| Crystal | System | Theory | Remark | Zero-point energy difference (gas − solid) [kJ mol⁻¹] |
|---|---|---|---|---|
| solid Os(C9H12)(C6H10)(CO) (C9H12 has SMILES C1=CC2CC=CC(C1)C2, C6H10 has SMILES C=C(C)C(=C)C) | molecular crystal, space group P-1, 2 formula units per primitive cell, hypothetical packing copied from the Ru analogue | rev-vdW-DF2 | this method missed its lab check on differences between like compounds | -1.8 |
| the sublimation 1/2 Ga2(C7H17N2O)2(Me)4(s) → GaC9H23N2O(g) (C7H17N2O has SMILES CN(C)CC([O-])CN(C)C) | molecular crystal, space group P-1, 1 formula unit per primitive cell, hypothetical packing copied from the In analogue, an ordered model of a disordered crystal | rev-vdW-DF2 | this method missed its lab check on differences between like compounds | -3.0 |
| solid Fe(C7H6N)(C5H5) (C7H6N has SMILES N#CC[c-]1cccc1) | molecular crystal, space group P21/c, 4 formula units per primitive cell | rev-vdW-DF2 | this method missed its lab check on differences between like compounds | -3.5 |
| solid Fe(C10H14O2)(CO)3 (C10H14O2 has SMILES CC(=O)OC1=CC(C)(C)CC=C1) | molecular crystal, space group P-1, 2 formula units per primitive cell | rev-vdW-DF2 | this method missed its lab check on differences between like compounds | -3.6 |
| solid Cr(C16H22Si2) (C16H22Si2 has SMILES C[Si](C)(c1ccccc1)[Si](C)(C)c1ccccc1) | molecular crystal, space group Pnma, 4 formula units per primitive cell | rev-vdW-DF2 | this method missed its lab check on differences between like compounds | -3.3 |